Task: estimate the r2SCAN result for CoIr (space group #164).
Answer: magnetic moment per atom 0.00 Bohr magnetons per atom

Q: What does r2SCAN give for Hf₂TiO₆ (space group #14)?
A: The bulk modulus is 166 GPa.